Simulation summary

formula  space group  system  method  remark  surface energy [J m-2]
Cd2SSe  R3m  (11-20) surface plane, d_slab = 6.4 Å  LDA  doubtful: it includes the strain energy of another functional's geometry  0.48
Ag3Al  Pmmn  (100) surface, 9.2 Å film  PET-OMat-S (machine-learned potential)  -  0.81
chalcopyrite zinc germanium arsenide  I-42d  (110) surface plane, d_slab = 10.2 Å  r²SCAN  doubtful: it includes the strain energy of another functional's geometry  0.71
rutile germanium dioxide  P4_2/mnm  (100) surface plane, d_slab = 13.3 Å  PET-MAD-S 1.6+D3(BJ) (machine-learned potential)  -  1.38
LaRhGe3  I4mm  (100) surface plane, d_slab = 6.6 Å  r²SCAN  -  1.03
Ta2WN3  P-62m  (10-10) surface plane, d_slab = 17.9 Å  GGA-PBE  doubtful: it includes the strain energy of another functional's geometry  2.44
HfNbAlC  P-3m1  (10-10) surface plane, d_slab = 5.5 Å  r²SCAN  doubtful: it includes the strain energy of another functional's geometry  2.54
hafnium  P6/mmm  (0001) surface plane, d_slab = 10.1 Å  MACE-MPA-0 (machine-learned potential)  -  1.87
Co3Si  P63/mmc  (0001) surface, 3.9 Å film  r2SCAN+rVV10  -  2.70
SrCaTi2O6  I-42m  (100) surface plane, d_slab = 5.4 Å  rigid-ion Morse (force field)  -  1.34
MgZnO2  P3m1  (11-20) surface plane, d_slab = 8.2 Å  rigid-ion Morse (force field)  -  1.27
TaAsP  C2/m  (100) surface, 8.0 Å film  GGA-PBE  -  1.33
B1 lutetium nitride  -  (001) surface plane, d_slab = 11.8 Å  LDA  doubtful: it includes the strain energy of another functional's geometry  1.47
anatase hafnium oxide  I4_1/amd  (001) surface plane, d_slab = 7.9 Å  r²SCAN  doubtful: it includes the strain energy of another functional's geometry  1.50
NbNO  I4_1md  (100) surface plane, d_slab = 5.9 Å  GGA-PBEsol  -  0.88
alpha-PbO2-type tin dioxide  Pbcn  (001) surface plane, d_slab = 10.6 Å  MACE-MPA-0 (machine-learned potential)  -  1.39
tantalum pentoxide  Cmmm  (010) surface plane, d_slab = 6.4 Å  LDA  -  0.94
calcium chloride  Fm-3m  (110) surface plane, d_slab = 9.4 Å  PET-MAD-S 1.6+D3(BJ) (machine-learned potential)  -  0.43
PtCu5  P-3m1  (10-10) surface plane, d_slab = 4.5 Å  GGA-PBEsol  -  1.85
rock-salt lithium chloride  Fm-3m  (110) surface plane, d_slab = 8.9 Å  SevenNet-0 (machine-learned potential)  -  0.33
Li2ZnSi3  P3m1  (11-20) surface, 4.1 Å film  GGA-PBEsol  doubtful: it includes the strain energy of another functional's geometry  0.88
TiTa2NbO8  Imm2  (010) surface, 3.4 Å film  r²SCAN  doubtful: it includes the strain energy of another functional's geometry  1.11
Ta2NbN3  P-62m  (10-10) surface, 8.9 Å film  PET-OMAD-S (machine-learned potential)  -  3.14
TiNbRu2  P4/mmm  (110) surface plane, d_slab = 6.6 Å  SevenNet-0 (machine-learned potential)  -  1.54